Calculated properties

Task: estimate the r²SCAN+SOC result for Cu substituting for Ru in Ru3Pt (P63/mmc) (1 in 18) (remark: doubtful: it includes the strain energy of another functional's geometry).
Answer: ΔE<sub>sub</sub> 0.27 eV

Task: estimate the r²SCAN+SOC result for an Y<sub>Ta</sub> center in Ta<sub>2</sub>GaC MAX phase (P6<sub>3</sub>/mmc) (1 in every 16 substituted).
Answer: ΔE<sub>sub</sub> 0.26 eV

Task: estimate the optB88-vdW result for a Cd<sub>Ta</sub> center in TaMoN (P4/nmm) (1 in every 8 substituted) (remark: doubtful: it includes the strain energy of another functional's geometry).
Answer: ΔE<sub>sub</sub> 3.59 eV

Q: What does mBEEF give for Ir substituting for Fe in LiLa2FeO6 (R-3) (1 in 4) (remark: not the ground state; doubtful: it includes the strain energy of another functional's geometry)?
A: The ΔE<sub>sub</sub> is 2.23 eV.

Task: estimate the OFR2 result for Au substituting for Al (site 1 of 2) in D022 TaAl3 (I4/mmm) (1 in 27) (remark: doubtful: it includes the strain energy of another functional's geometry).
Answer: ΔE<sub>sub</sub> 0.64 eV

Task: estimate the DFT-HSE06 result for Mn substituting for Cr in Y2CrMoCSi2 (Cm) (1 in 4) (remark: doubtful).
Answer: ΔE<sub>sub</sub> -1.46 eV

Task: estimate the DFT-PBEsol result for a N<sub>S</sub> center (site 3 of 4) in Cd<sub>4</sub>Zn<sub>3</sub>S<sub>4</sub>Se<sub>3</sub> (R3m) (1 in every 12 substituted) (remark: doubtful: it relaxed to a cell whose proportions differ from the given one's by over 8%).
Answer: ΔE<sub>sub</sub> 3.29 eV

Q: What does DFT-PBEsol give for an As<sub>Ge</sub> center (next to 1 Ge, 3 Hf and 5 Mo) in Hf<sub>2</sub>Mo<sub>3</sub>Ge<sub>4</sub> (P2<sub>1</sub>/c) (1 in every 16 substituted)?
A: The ΔE<sub>sub</sub> is 0.19 eV.

Q: What does DFT-PBEsol give for a Zn<sub>Au</sub> center in Zr<sub>3</sub>Au<sub>2</sub>Al (Fd-3m) (1 in every 8 substituted)?
A: The ΔE<sub>sub</sub> is 0.53 eV.

Q: What does r²SCAN+D3(BJ)-ATM give for Be substituting for Si in Cu2HgSiS4 (Pmn21) (1 in 4)?
A: The ΔE<sub>sub</sub> is 0.43 eV.

Q: What does r²SCAN+D3(BJ) give for a Pb<sub>Bi</sub> center in Bi<sub>2</sub>Sb<sub>2</sub>SeTe<sub>5</sub> (C2/m) (1 in every 6 substituted)?
A: The ΔE<sub>sub</sub> is 0.14 eV.

Q: What does optB88-vdW give for a Sn<sub>Si</sub> center (next to 10 Mo) in WMo<sub>9</sub>Ge<sub>4</sub>Si<sub>2</sub> (P1) (1 in every 4 substituted) (remark: doubtful: it includes the strain energy of another functional's geometry)?
A: The ΔE<sub>sub</sub> is 2.10 eV.